{"compound": "O vacancy with added H near the amorphous La2O3/amorphous SiO2 interface", "system": "6.1 Å deep in a-La2O3, measured from interface 1", "method": "TASK", "remark": "one site in one model; a metastable level in HSE06; the passivant doesn't stay bonded at the defect; its depth differs with its charge; the same calculation in HSE06 missed its lab check", "transition level above valence band of amorphous La2O3 (+3/+2) [eV]": 3.15}